{"compound": "Si-Si cleavage reaction between F⁻(aq) and the Si(SiH3)F2-SiH3 cluster model of silicon", "system": "with 3 extra explicit water molecules and 1 M etchant, via an associative route", "method": "ωB97M-V/SMD//B3LYP-D4", "remark": "this method missed its lab check; the change with temperature is unreliable", "Gibbs energy barrier at 80 °C (largest rise from the reactants or any minimum reached first) [kJ/mol]": 57.5, "log10 of the Eyring rate per bond in s⁻¹ (80 °C, 1 mol/L of etchant)": 4.4}
{"compound": "wurtzite AlN", "space_group": "P6_3mc", "system": "pair made of an Al vacancy and O incorporated on the N sublattice (V_Al–O_N), energetically preferred configuration in each charge state", "method": "DD-r2SCAN", "remark": "the spin is unsure; not checked against measurements", "transition level above valence band (0/-1) [eV]": 2.52, "pressure coefficient of the transition level's height above the valence band (0/-1) [meV/GPa]": 2, "pressure coefficient of the transition level's depth below the conduction band (0/-1) [meV/GPa]": 42}
{"compound": "aqueous conversion of [Mn(C2H2N3)(H2O)5]⁺ (octahedral, sextet, ligand bound by 1 ring N) to [Mn(C2H3N3)(OH)(H2O)3]⁺ (trigonal bipyramidal, sextet, ligand bound by 1 ring N, protonated at ring N)", "system": "balanced by liquid water; ligand, in any protonation state: 1,2,4-triazole", "method": "LC-ωPBE-D3(BJ)/SMD//B3LYP-D4 with no outer waters", "remark": "not checked against measurements", "standard Gibbs energy change at 25 °C [kJ/mol]": 19.1}
{"compound": "β-Si3N4", "system": "Os incorporated on the Si sublattice (Os_Si), μ_tot(q = -1) = 1 μB, μ_tot(q = -2) = 0 μB, q = -1 in a metastable atomic configuration", "method": "HSE06", "remark": "one charge is never the lowest (negative U); the spin is unsure; such barriers missed their lab check, and real ones can be far lower", "Marcus capture barrier (hole capture at charge -2) [eV]": 0.47}
{"compound": "CH3N(CH2)CH3* → CH3N(CH)CH3* + H* on Al/Ni-terminated NiAl(110)", "method": "harmonic transition-state theory on r2SCAN+rVV10//rev-vdW-DF2", "remark": "the same calculation in rev-vdW-DF2 missed its lab check on barriers", "log10 of the forward rate constant in s⁻¹ (200 °C)": 7.2, "log10 of the forward rate constant in s⁻¹ (300 °C)": 8.2, "log10 of the forward rate constant in s⁻¹ (400 °C)": 8.9, "log10 of the backward rate constant in s⁻¹ (300 °C, per site at unit coverages)": 8.3}
{"compound": "polar orthorhombic ZrO2 (space group 29) with cation-site Y at 6.25% and compensating O vacancies on 1.56% of the O sublattice", "system": "Zr30Y2O63 SQS supercell, one configuration, matched to the polar phase's (001) plane at -1% biaxial strain, own lowest-energy orientation", "method": "PBEsol", "remark": "not checked against measurements", "shortest edge of the pseudocubic cell [Å]": 5.015, "middle edge of the pseudocubic cell [Å]": 5.134, "longest edge of the pseudocubic cell [Å]": 5.213}
{"compound": "SiClF3 on Ni/Si-terminated NiSi(111)", "method": "RPBE//rev-vdW-DF2", "remark": "the same calculation in rev-vdW-DF2 missed its lab check", "adsorption energy (negative if bound) [eV]": 0.14, "formation energy (against HF(g), SiH4(g), HCl(g) and H2(g)) [eV]": -4.02}
{"compound": "wurtzite GaN with 4.17% Gd on the cation sublattice", "system": "zero pressure, single Ga46Gd2N48 SQS realization, uniform (no nucleation or domain walls) switching through the layered hexagonal structure", "method": "HSE06 on r2SCAN+rVV10 geometries", "remark": "4f levels left out", "calculated band gap (at the transition state) [eV]": 2.6}